r²SCAN run on orthorhombic ordered Zr₀.₅Ti₀.₅ [Pmmn] (remark: the magnetic order is undecided) finished: maximum on-site magnetic moment = 0.55 Bohr magnetons, saturation magnetization = 0.00 T, absolute spin polarisation at the Fermi level = 0.00 %, energy gain of the FM state over the most stable alternative spin configuration = -3.2 meV per magnetic atom
PBEsol run on monoclinic calcium chromate(V) (Ca₃Cr₂O₈) [C2/c] finished: maximum on-site magnetic moment = 0.71 Bohr magnetons, saturation magnetization = 0.15 T, absolute spin polarisation at the Fermi level = 100 %, energy gain of the FM state over the most stable alternative spin configuration = 10 meV per magnetic atom